Computed values

- TaNbMoSi₆ [No. 3], ε_[001] = +1%, uniaxial: DFT-PBEsol lattice constant a 4.705 Å, lattice constant b 6.519 Å, lattice constant c 4.780 Å, density 7.040 g/cm³, mean distance to the nearest neighbour 2.548 Å, shortest distance from Si to its first shell of neighbours 2.532 Å
- CaZnC2O6 [R-3]: HSE06@PBE calculated smallest direct gap 7.138 eV
- Bi2STe2 [R3m]: PBE+D3(BJ) density 7.670 g/cm³, mean distance to the nearest neighbour 2.971 Å, lattice constant a 4.265 Å, lattice constant c 29.07 Å, mean distance from the Bi site to its first shell of neighbours 3.036 Å; vs experiment: Bi2STe2 (tetradymite, R-3m): density = 7.3 g/cm³ (natural mineral)
- RuW₂NbO₈ [No. 65], 12 GPa: DFT-PBEsol (remark: doubtful) density of states within about 0.4 eV of the Fermi level 0.297 states/eV per atom